Simulation summary

| Crystal | Space group | Theory | Reflectance trough wavelength [nm] | Reflectance at the local minimum of the reflection spectrum [%] |
|---|---|---|---|---|
| Mg₂Pt₂Sn | Immm | r²SCAN | 430 | 37 |
| Sr3Ni2Cu4P6 | Immm | r²SCAN | 500 | 28 |
| LiSc₂Mg₅ | I4/mmm | r²SCAN | 540 | 54 |
| Y₄AuPSe₂ | P2/m | r²SCAN | 580 | 24 |
| BaCa₂YAu₄ | R3̄m | r²SCAN | 460 | 29 |
| La₅Ru₂Pd | I4/mcm | r²SCAN | 410 | 53 |
| CsCl-type indium monotelluride | - | r2SCAN+rVV10 | 540 | 27 |
| Pb2OsO6 | P21/c | r²SCAN | 450 | 29 |
| chromium tetraboride | Pnnm | r²SCAN | 540 | 43 |
| Ca₂LaCu₂Ge₂ | R3̄m | r2SCAN+rVV10 | 610 | 41 |
| Ta₂AlB | P6₃/mmc | r²SCAN | 450 | 39 |
| YPt4Sn12 | Im-3 | r²SCAN | 670 | 57 |
| Y₂Ir₂Cu | Immm | r²SCAN | 570 | 45 |
| 4H-BaCrO3 | P63/mmc | r2SCAN+U | 700 | 10 |
| Ni₂TaGa | P6₃/mmc | r²SCAN | 420 | 50 |
| Mn₂CoGaC | P4/mmm | r²SCAN | 510 | 35 |
| Hf3TaAl2C2 | P3m1 | r²SCAN | 480 | 41 |
| Rb₂LiNiCl₆ | P3̄m1 | r2SCAN+U+rVV10 | 410 | 6 |
| La₄Mg₃Pd | P4/mmm | r²SCAN | 520 | 51 |
| HoNiC₂ | Amm2 | r²SCAN | 430 | 32 |
| CuScTiS4 | Imma | r²SCAN | 420 | 24 |
| Sc₄MgRh₃ | P4/mmm | r²SCAN | 530 | 34 |
| TiPdAuZn | F4̄3m | r²SCAN | 460 | 41 |
| Sc₂AgZn₆ | P6/mmm | r²SCAN | 500 | 44 |
| Ba₂CoRhO₆ | I4/mmm | r2SCAN+U | 480 | 14 |
| Hf₂Nb₂Zn | I4/mmm | r²SCAN | 510 | 50 |
| BaIrZn₂Ge | P4/mmm | r²SCAN | 620 | 36 |
| Y₃NbPd₁₂ | P4/mmm | r²SCAN | 550 | 50 |
| Ba₂Au₆AlGe | Immm | r²SCAN | 440 | 40 |
| Ba₂MgPt₄In₃ | P4̄m2 | r²SCAN | 460 | 41 |
| Y2RuZn4 | P4/nmm | r²SCAN | 530 | 51 |
| TaRh₂Pt₆ | P4₂/mnm | r²SCAN | 530 | 59 |